Calculated properties

PBEsol run on Mn substituting for Al at the (101)[010] symmetric tilt grain boundary in θ-CuAl2, one solute atom per 0.92 nm² (remark: not checked against measurements; a lower structure of the clean boundary exists) finished: ΔE_seg for the lowest-energy segregation site, bulk CuAl2 substitutional reference (negative = attractive) = -0.06 eV